Q: What does ωB97M-V/C-PCM//B3LYP-D4 give for the aqueous-phase H2SO5 oxidation of the SiH(SiH3)2-SiH3 cluster model of Si at its Si-Si bond (extra explicit H2O: 3, etchant: 1 M and preassociated, oxidation: single-step) (remark: this method missed its lab check; probably too high, as this functional overestimates saddles with a long O-O bond)?
A: The Gibbs energy of the transition state relative to the separated reactants (2 Si-O bonds form, Si-Si breaks, O-O breaks and 2 H transfers, 25 °C) is 143.9 kJ/mol.

Task: estimate the LC-ωPBE-D3(BJ)/SMD//B3LYP-D4 result for the aqueous cleavage of the Si-Cl bond of Si(OSiH3)2(OH)-Cl (a cluster model of SiO2 with leftover Cl) by water (in neat water with 3 additional explicit waters, associative route) (remark: this method missed its lab check; the change with temperature is unreliable).
Answer: log₁₀(k_TST/s⁻¹) per bond (pure H₂O, 80 °C) 4.5 and log₁₀(k_TST/s⁻¹) per bond (pure H₂O, 160 °C) 4.5

Q: What does detailed balance with unit sticking on r²SCAN+rVV10//rev-vdW-DF2 give for AlH2Cp adsorbed on Al-terminated γ-TiAl(110) (remark: the same calculation in rev-vdW-DF2 missed its lab check on binding energies; a bond is so stretched that an adsorbate may be little more than its pieces; some starts fell apart, so it may be short-lived; the slab's lower magnetic state isn't used)?
A: The log10 of the desorption rate constant in s⁻¹ at 200 °C is -7.8, the log10 of the desorption rate constant in s⁻¹ at 300 °C is -3.4 and the log10 of the desorption rate constant in s⁻¹ at 400 °C is -0.3.

Task: estimate the ωB97M-V//ωB97X-D3(BJ) result for the gas-phase dissociative electron attachment e⁻ + BMeBr → BBr⁻ + CH3 (remark: not checked against measurements).
Answer: thermochemical reaction threshold ΔE(0 K) 2.66 eV

Q: What does hybrid DFT (HSE06) give for V_Zn-mediated Ca_Zn diffusion in B4 zinc oxide (path: the lowest for long-range travel within one plane, charge -2) (remark: a rival form or path lies close; not checked against measurements)?
A: The lowest principal value of the elastic dipole difference, saddle point minus orientation-averaged ground state (positive = expansive) is -2.7 eV, the intermediate principal value of the saddle-point elastic dipole tensor relative to the orientation-averaged ground state (positive = expansive) is -0.7 eV and the max. principal value of the migration dipole tensor, transition state minus orientational average of the ground state (> 0 for expansion) is 9.0 eV.

Task: estimate the rev-vdW-DF2 result for SiCl2CH2CHCH2 adsorbate on CoSi2(111), Si-terminated.
Answer: Bader charge on the adsorbate (net) -0.66 e, adsorption-induced work function shift Δφ for a surface area of 1.12 nm² per adsorbate -0.20 eV and ω_max of the adsorbate (harmonic) 3020 cm⁻¹

Task: estimate the PBE0-D3(BJ)/SMD//B3LYP-D4 result for aqueous-phase silicon–nitrogen bond hydrolysis assisted by H2SO4 in silicon nitride modeled as the Si(NH2)3-NHSiH3 cluster (extra explicit H2O: 3, etchant: 1 mol/L, preassociated, mechanism: associative) (remark: this method missed its lab check).
Answer: free energy of the fourth transition state (forming the Si–O bond) with respect to the isolated reactants at 25 °C -65.7 kJ mol⁻¹, G(INT4, adduct) − G(separated reactants) at 25 °C -99.5 kJ mol⁻¹, ΔG of the fifth intermediate (adduct) vs. separated reactants at 25 °C -108.6 kJ mol⁻¹, G(Int6, adduct) − G(separated reactants) at 25 °C -134.1 kJ mol⁻¹, Gibbs energy of the seventh transition state relative to the separated reactants (Si-N breaks, 25 °C) -99.9 kJ/mol and product-complex free energy at 25 °C, referenced to the free reactants -128.5 kJ mol⁻¹

Task: estimate the DD-RSH-CAM result for a gold interstitial (Au_i) in α-germanium (remark: a lower state may be missing; a charge may not be stable; this method missed its lab check).
Answer: highest stable charge q 1 e